According to a search for surface states (r2SCAN), orthorhombic LaGaO3 (space group Pnma, #62) (remark: may differ on a face or cut of like energy) has a calculated band gap narrowing due to unoccupied surface states of 0.76 eV, a calculated in-gap extent of occupied surface states above the bulk VBM of 0.32 eV and a calculated total extent of surface states into the band gap of 1.07 eV.